1. sodium chloride: rSCAN hole mass (harmonic mean over directions) 1.349 m_e